DFT results

| compound | system | functional | remark | result |
|---|---|---|---|---|
| AlMe2(OiPr) adsorbed on hydroxylated hexagonal La2O3(0001), with 10.0 OH per nm² | associative (non-dissociative) adsorption at 0.83 nm⁻² | r²SCAN+rVV10 | not checked against measurements; one of several forms of this termination; counts from the monomer, though the vapour can be largely dimers; the surface is metastable, as it has a lower form | adsorption energy (negative if bound) -2.96 eV |
| AlHMe2 adsorbed on bare Si(100), with buckled dimers (p(2×2)) | associative (non-dissociative) adsorption at 0.85 nm⁻² | rev-vdW-DF2//r²SCAN+rVV10 | the same calculation in r2SCAN+rVV10 missed its lab check; counts from the monomer, though the vapour can be largely dimers; at best metastable, as a reacted form is lower in r2SCAN+rVV10 | adsorption energy (negative if bound) -1.25 eV |
| monatomic bromine adsorbed on the (111) facet of Al₃Sc terminated by both Al and Sc after uptake of 12.1 nitrogen adatoms per square nanometer | cell cross-section 1.16 nm^2 | optB88-vdW//rev-vdW-DF2 | the same calculation in rev-vdW-DF2 missed its lab check on clean surfaces; the surface itself rearranges; the layer rearranges into a lower form than its reference; an adsorbed state may be short-lived; the layer has a lower arrangement that the search missed; may include a further rebuilding of the surface | adsorption energy E_ads (negative = bound) -4.24 eV; change in adsorbate binding energy from the clean surface (positive = weakened, negative = strengthened) -0.69 eV |
| Si(CH3)3Cl(ads) on clean Al(111) | associative (non-dissociative) adsorption at 0.91 nm⁻² | r²SCAN+rVV10 | this method missed its lab check | adsorption energy (negative if bound) -0.38 eV |
| SiF₂ adspecies on the Si termination of CoSi₂(111) | - | optB88-vdW//rev-vdW-DF2 | the same calculation in rev-vdW-DF2 missed its lab check | adsorption energy E_ads (negative = bound) -1.94 eV; formation energy E_f with respect to gaseous HF, SiH₄ and H₂ -3.13 eV |
| ReF6 adsorbed on α-cristobalite SiO2(101) with 4.9 single silanols per nm² | coverage 0.61 per nm², intact | HSE06-D3//r²SCAN+rVV10 | the same calculation in r2SCAN+rVV10 missed its lab check | adsorption energy (negative if bound) -0.36 eV |
| O₂/In₀.₅Ga₀.₅As(110) adsorption system with a bare substrate | associative (non-dissociative) adsorption at 0.69 nm⁻² | ωB97M-V//r²SCAN+rVV10 | the same calculation in r2SCAN+rVV10 missed its lab check; the alloy is an ordered stand-in; a bond of the surface opens | adsorption energy (negative if bound) -1.18 eV |
| GaMe3 adsorbed on fluorinated β-Ga2O3(010), with 2.9 terminal F and 8.7 bridging F per nm² | coverage 0.73 per nm², intact | RPBE-D3//r²SCAN+rVV10 | not checked against measurements; partly dissociated, with a bond stretched by over 18%; the surface is metastable, as it has a lower form; at best metastable, as a reacted form is lower in r2SCAN+rVV10 | adsorption energy (negative if bound) -0.94 eV |